Q: What does r²SCAN on HSE06 geometries give for Ga on Zr's site next to N on O's site in monoclinic ZrO2 [P21/c] (charge -1, spin 1/2, on the O site with 3 Zr at a mean 2.09 Å, about C1 symmetry, nucleus: Zr with 6 O at 2.04 to 2.27 Å and 1 N at 2.20 Å, 2.2 Å from the atom with the most spin) (remark: this charge is never the stable one; the isotropic part is numerically unsure by about 3 MHz; the isotropic part lacks core polarization; in a test radical the isotropic part was over 25% off the all-electron value)?
A: The isotropic ⁹¹Zr HFCC is 16.5 MHz.